First-principles data

| formula | functional | remark | result |
|---|---|---|---|
| Mo-substitutional Ir in freestanding ML 2H-MoTe2 | HSE06 | a hybrid suits the metal reservoir poorly; not checked against measurements | formation energy when neutral (from fcc Ir and bcc Mo) 1.39 eV |
| N on S's site beside N on S's site in the same plane in free-standing monolayer 2H-WS2 | rev-vdW-DF2 | a lower bound, as the guest's own compounds aren't counted; not checked against measurements | formation energy when neutral (W-rich, with N from N2 gas) 0.46 eV; formation energy when neutral (S-rich, with N from N2 gas) 2.95 eV |
| Co interstitial inside the layer of free-standing monolayer 1T-PtSe2 | r²SCAN+rVV10 | depends on the cell's size; not checked against measurements | formation energy when neutral (from hcp Co) 1.82 eV |
| S-substitutional F in freestanding ML 2H-MoS2 | r²SCAN+rVV10 | a lower bound, as the guest's own compounds aren't counted; not checked against measurements | formation energy when neutral (Mo-rich, with F from F2 gas) -2.04 eV; formation energy when neutral (S-rich, with F from F2 gas) -0.65 eV |
| Re on Mo's site beside an adatom of H in free-standing monolayer 2H-MoSe2 | rev-vdW-DF2 | the same atoms are lower as another defect; a lower bound, as the guest's own compounds aren't counted; not checked against measurements | formation energy when neutral (Mo-rich, with Re from hcp Re and H from H2 gas) 2.78 eV; formation energy when neutral (Se-rich, with Re from hcp Re and H from H2 gas) 0.93 eV |
| As substituting for S in free-standing monolayer GaS | r²SCAN+rVV10 | a lower bound, as the guest's own compounds aren't counted; not checked against measurements | formation energy when neutral (Ga-rich, with As from solid As) 0.72 eV; formation energy when neutral (S-rich, with As from solid As) 2.19 eV |
| Se-substitutional Pt in freestanding ML 2H-WSe2 | HSE06 | a hybrid suits the metal reservoir poorly; not checked against measurements | formation energy when neutral (from fcc Pt and solid Se) 2.63 eV |
| Ni substituting for Se in free-standing monolayer InSe | r²SCAN+rVV10 | the same atoms are lower as another defect; not checked against measurements | formation energy when neutral (from fcc Ni and solid Se) 3.74 eV |
| vacant Ga site in freestanding monolayer GaTe | rev-vdW-DF2 | not checked against measurements | formation energy when neutral (from solid Ga) 1.96 eV; formation energy when neutral (Ga-rich) 1.96 eV; formation energy when neutral (Te-rich) 1.38 eV |
| Sb substituting for Ga in free-standing monolayer GaSe | HSE06 | a lower bound, as the guest's own compounds aren't counted; not checked against measurements | formation energy when neutral (Ga-rich, with Sb from solid Sb) 2.54 eV; formation energy when neutral (Se-rich, with Sb from solid Sb) 1.12 eV |
| H adsorbed on free-standing single-layer h-BN | HSE06 | not checked against measurements | formation energy when neutral (from H2 gas) 2.26 eV |
| Cl substituting for S in free-standing monolayer 1T-ZrS2 | r²SCAN+rVV10 | depends on the cell's size; a lower bound, as the guest's own compounds aren't counted; not checked against measurements | formation energy when neutral (Zr-rich, with Cl from Cl2 gas) -3.12 eV; formation energy when neutral (S-rich, with Cl from Cl2 gas) -0.52 eV |
| F-for-Se substitution in a suspended 2H Janus MoSSe monolayer | rev-vdW-DF2 | not checked against measurements | formation energy when neutral (from F2 gas and solid Se) -0.88 eV |
| Bi substituting for S in free-standing monolayer 1T-SnS2 | r²SCAN+rVV10 | not checked against measurements | formation energy when neutral (from solid Bi and α-S) 2.39 eV |
| C substituting for S in free-standing monolayer 1T-PtS2 | r²SCAN+rVV10 | not checked against measurements | formation energy when neutral (from graphite and α-S) 3.79 eV |
| P-for-S substitution in a suspended 2H Janus WSSe monolayer | rev-vdW-DF2 | not checked against measurements | formation energy when neutral (from black P and α-S) 1.95 eV |
| Mg on Sn's site in free-standing monolayer 1T-SnSe2 | HSE06 | not checked against measurements | formation energy when neutral (from hcp Mg and α-Sn) -0.45 eV |
| N on S's site in free-standing monolayer 1T-HfS2 | HSE06 | depends on the cell's size; not checked against measurements | formation energy when neutral (from N2 gas and α-S) 2.22 eV |
| S at the Se site of monolayer PdSe2 in the pentagonal phase (free-standing) | rev-vdW-DF2 | a lower bound, as the guest's own compounds aren't counted; not checked against measurements | formation energy when neutral (Se-rich, with S from α-S) -0.05 eV; formation energy when neutral (Pd-rich, with S from α-S) -0.24 eV |
| single Te atom adsorbed on a suspended 2H-WTe2 monolayer | rev-vdW-DF2 | not checked against measurements | formation energy when neutral (from solid Te) 1.19 eV |